{"formula": "AsI3", "sg": "P-31m", "xc": "PBE+D3(BJ)", "calculated lowest direct band-gap energy E_dir [eV]": 1.976}
{"formula": "LiCaZn2", "sg": "F-43m, no. 216", "xc": "RPBE", "bulk modulus B_0 [GPa]": 52}